Computed values

According to GGA-PBEsol, a Cd_Ga center (14-fold site) in YRh4CuGa2 (P4/mmm) (1-in-8 replacement) has a ΔE_sub of 1.19 eV.
According to WC, a (0001)-oriented surface of D019 MoCo3 (P63/mmc) (thickness t = 4.0 Å) (remark: doubtful: it includes the strain energy of another functional's geometry) has a specific surface energy of 3.10 J/m2.
According to GGA-PBEsol, Ag3Cu4 (R3) has a heat of formation of 0.10 eV atom⁻¹.
According to PET-MAD-S 1.6 (machine-learned potential), BZrN2Cl (I-4m2) has a C44 of 17.85 GPa, a Poisson's ratio (Voigt–Reuss–Hill average) of 0.391, a longitudinal wave velocity of the polycrystalline aggregate of 6.945 km/s, a polycrystalline shear wave velocity of 2.941 km/s and a θ_D from the mean sound velocity of 412.3 K.
According to HISS, a (0 0 1)-oriented surface of Sr2CuP2O8 (C2/m) (thickness t = 12.6 Å) (remark: not the ground state) has a computed band gap of 4.75 eV.
At the HSE level, a neutral Ta_i center in LuTaO4 (lutetium orthotantalate) (P21/c) (48-atom host supercell, chemical potentials taken from the elemental phases) shows a formation enthalpy of 5.39 eV.
At the GGA-PBEsol level, a (0 1 0)-oriented surface of TiTaAl2C4 (C2/m) (thickness t = 4.6 Å) shows a density of states N(E) averaged over approximately E_F ± 0.2 eV of 0.496 states/eV per atom.
According to r²SCAN, an In_Ga center in W2Rh9Ga (P4/mmm) (1-in-4 replacement) has a density of states N(E) averaged over approximately E_F ± 0.4 eV of 0.646 states/eV per atom.